Task: estimate the transition-state theory on rev-vdW-DF2//r²SCAN+rVV10 result for the reaction O-H* + HfCl4 → O-HfCl3* + HCl on amorphous TiO2 with 4.1 OH per nm² (1.46 nm² cell, gas at 10 Pa) (remark: this method missed its lab check on sticking probabilities; one patch of a glass that a learned potential made; with estimated vibrations).
Answer: log10 of the net rate per site in s⁻¹, ignoring competing reactions (150 °C) 4.2, log10 of the net rate per site in s⁻¹, ignoring competing reactions (250 °C) 4.1, log10 of the net rate per site in s⁻¹, ignoring competing reactions (350 °C) 4.1 and log10 of the net rate per site in s⁻¹, ignoring competing reactions (450 °C) 4.0

Q: What does harmonic transition-state theory on rev-vdW-DF2 give for decomposition of adsorbed Ti(NH)F4 to adsorbed TiF4 and adsorbed NH on N/Ti-terminated TiN(100) (remark: this method missed its lab check on barriers; the barrier may be too low, as DFT didn't follow the whole path)?
A: The log10 of the forward rate constant in s⁻¹ (200 °C) is -10.5, the log10 of the forward rate constant in s⁻¹ (300 °C) is -6.4, the log10 of the forward rate constant in s⁻¹ (400 °C) is -3.5 and the log10 of the backward rate constant in s⁻¹ (300 °C, per site at unit coverages) is 1.0.

Task: estimate the HSE06 on r²SCAN geometries result for a Ga atom (neighbours O at 1.82, 1.87 and 1.90 Å; nearest metal Zn at 2.74 Å; 2.55 Å from the defect) with the most spin in its sphere at interstitial H (charge 0; as a hydroxyl; nearest metals Ga at 2.4 Å, Zn at 2.5 Å, Ga at 2.6 Å, Zn at 2.7 Å and Zn at 2.8 Å) in amorphous Ga-Zn oxide (Ga:Zn = 1:2) (remark: a learned potential made the glass; this form is never the stable one in HSE06).
Answer: net s spin on the atom (in its PAW sphere) 0.096 electrons, net p spin on the atom (in its PAW sphere) 0.100 electrons and net d spin on the atom (in its PAW sphere) 0.014 electrons

Task: estimate the RPBE-D3//r²SCAN+rVV10 result for PCl3 adsorbed on Si(111), with one H on each top Si atom (coverage 0.87 per nm², intact) (remark: not checked against measurements).
Answer: adsorption energy (negative if bound) -0.29 eV

Q: What does transition-state theory on RPBE//r²SCAN+rVV10 give for the etch step *NbCl + *Cl → NbCl2(g) (the Nb is an adatom, and takes Cl from the terrace) on Nb(110) with 3.3 Cl/nm² on the terrace (cell area 1.23 nm²) (remark: not checked against measurements; its electronic state is in doubt; the products lie above the transition state; the saddle may be that of another motion)?
A: The log10 of the rate constant of crossing the barrier in s⁻¹ (25 °C) is 6.5, the log10 of the rate constant of crossing the barrier in s⁻¹ (250 °C) is 9.3 and the log10 of the rate constant of crossing the barrier in s⁻¹ (600 °C) is 10.7.

Q: What does r2SCAN give for a Ti interstitial in tetragonal zirconia (remark: this charge state isn't settled)?
A: The Bader charge of the Ti atom (defect charge +4) is 2.17 e, the Bader charge of the Ti atom (defect charge +2) is 1.64 e, the Bader charge of the Ti atom (defect charge +1) is 1.45 e and the Bader charge of the Ti atom (defect charge 0) is 1.27 e.

Q: What does HSE06-D3(BJ)//r²SCAN+rVV10 give for the reaction Zn(acac)2* → Zn vacancy + Zn(acac)2(g) at a top Zn atom (originally bonded to 4 Cl) on δ-ZnCl2 (100) slab (cell area 1.82 nm²) (remark: not checked against measurements)?
A: The desorption energy of the etch product is 1.77 eV.

Task: estimate the r²SCAN+rVV10 result for wurtzite GaN with Li on 2.08% of the cation sites and Ti on 4.17% of the cation sites (stress-free, one quasi-random Ga45Ti2LiN48 cell) (remark: not checked against measurements).
Answer: longitudinal sound speed along c at open circuit 8.01 km/s

Q: What does r2SCAN give for interstitial N2 in a-InGaZnO with In:Ga:Zn = 2:1:1 (charge 0, as an N2 molecule, with N bonded to Zn at 2.40 Å, and N bonded to no metal) (remark: a learned potential made the glass)?
A: The N-N bond length is 1.097 Å, the highest harmonic wavenumber of the defect's atoms, with the host held is 2349 cm-1 and the mean Bader charge of that N is -0.06 e.

Task: estimate the HSE06 result for a Ta interstitial in orthorhombic HZO [Cmmm, orthorhombic] (chemical potentials referenced to the elemental phases) (remark: a lower state may be missing; an unsure finite-size correction; a hybrid suits this metal reservoir poorly; not checked against measurements).
Answer: formation energy with Fermi level in mid gap -0.81 eV, most stable charge with Fermi level in mid gap 5 e and formation energy with Fermi level at valence band top (charge +5) -14.11 eV

Q: What does PBE0-D4//rev-vdW-DF2 give for solid Ga(Me)3 (C2/c phase, molecular solid, 8 formula units in each primitive cell) (remark: the same calculation in rev-vdW-DF2 missed its lab check on differences between like compounds)?
A: The static sublimation energy (no vibrations) is 58.3 kJ/mol, the sublimation enthalpy at 298 K is 50.6 kJ/mol and the D4 dispersion part of the static sublimation energy is 52.6 kJ/mol.

Q: What does r²SCAN+rVV10 give for tetrakis(dimethylamido)hafnium adsorbed on a full inhibitor layer of bis(dimethylamino)dimethylsilane (bound by SiMe2(NMe2)2 + H* → SiC4H12N* + C2H7N; 2.1 per nm²), less one molecule per cell, on a-SiO2 (4.1 OH/nm²) (supercell area of 1.45 nm²) (remark: one patch of a glass that a learned potential made; the reference layer relaxed to a lower form; the slab has a lower form)?
A: The shortest distance from the molecule's H to the surface's O is 2.40 Å, the height of the precursor's Hf above the undisturbed layer's top heavy atom is 0.4 Å and the net Bader charge of the adsorbed molecule is 0.02 e.

Q: What does rev-vdW-DF2 give for CHC adlayer on the Si-terminated NbSi2 (10-12) facet (A = 1.53 nm²) (remark: not checked against measurements; the surface itself rearranges; at best metastable in rev-vdW-DF2)?
A: The mean formation energy per adsorbate (12.4 per nm², against CH4(g) and H2(g)) is 3.45 eV.

Q: What does r²SCAN-D4//ωB97X-D3(BJ) give for gaseous WCl5(SMe) (name: pentachloro(methanethiolato)tungsten) (remark: not checked against measurements)?
A: The vertical ionization energy is 9.27 eV, the adiabatic ionization energy (the cation is rearranged) is 8.88 eV, the vertical electron affinity is 3.34 eV, the adiabatic electron affinity is 3.69 eV and the anion vertical detachment energy is 3.72 eV.

Q: What does CCSD(T)//ωB97X-D3(BJ) give for the protonolysis reaction SiCl4(g) + N2H4(g) → SiCl3NHNH2(g) + HCl(g)?
A: The reaction enthalpy at 298 K is 9.9 kJ/mol.

Q: What does r²SCAN+rVV10 give for GaMe3 adsorbed on hydroxylated α-Al2O3(0001), with 15.3 bridging OH per nm² (adsorbed without dissociation, 0.73/nm²)?
A: The deformation energy of the surface is 0.22 eV, the deformation energy of the adsorbate is 0.51 eV, the interaction energy of the deformed adsorbate and surface is -1.93 eV and the nonlocal dispersion term of the adsorption energy is -0.40 eV.